DFT results

RPBE predicts that H2S(ads) on clean Ru(10-10) (coverage 1.09 × 10¹⁴ cm⁻², molecular state) (remark: at best metastable, as a reacted form is lower in r2SCAN+rVV10) has a shortest S-Ru bond length between adsorbate and surface of 2.35 angstrom.
vdW-DF2 predicts that thiophene adsorbed on bare RuAl(110) (coverage 1.00 × 10¹⁴ cm⁻², molecular state) (remark: at best metastable, as a reacted form is lower in r2SCAN+rVV10) has a shortest S-Ru bond length between adsorbate and surface of 2.52 angstrom.